Simulation summary

intermetallic Y$_3$Cu$_2$Ga$_9$ [C2/m], Sn substituting for Ga (6-fold site), on 1 of 18 sublattice sites by optPBE-vdW (remark: doubtful: it includes the strain energy of another functional's geometry) -> substitutional energy 0.4 eV
MgCd2SSe2 [Cm], Te substituting for Se (site 4 of 4), 1 in 12 by r2SCAN -> substitutional energy 0.7 eV
AlB2-type ZrB$_2$, Nb substituting for Zr, on 1 of 8 sublattice sites by rev-vdW-DF2 (remark: doubtful: it includes the strain energy of another functional's geometry) -> substitutional energy 0.9 eV
MgCdSe2 [P-4m2], Bi substituting for Se, 1 in 16 by rMS-RPBEl (remark: doubtful: it includes the strain energy of another functional's geometry) -> substitutional energy 3.2 eV
intermetallic Mo$_2$Ir$_5$Pt [Amm2], W substituting for Mo (site 2 of 2), on 1 of 8 sublattice sites by PET-OMAD-S (machine-learned potential) -> substitutional energy 0.0 eV
potassium rhodium telluride (KRhTe$_2$) [R3m], Pt substituting for Rh, on 1 of 7 sublattice sites by PBEsol -> substitutional energy 0.5 eV
intermetallic V$_7$Ni$_6$ [R$\bar{3}$m], Hf substituting for vanadium (6-fold site), on 1 of 28 sublattice sites by r2SCAN+rVV10 -> substitutional energy 0.8 eV
barium aluminum germanide (BaAl$_2$Ge$_2$) [I4/mmm], Sn substituting for Ge, on 1 of 10 sublattice sites by SevenNet-0 (machine-learned potential) (remark: doubtful: it relaxed to a cell whose proportions differ from the given one's by over 8%) -> substitutional energy 0.2 eV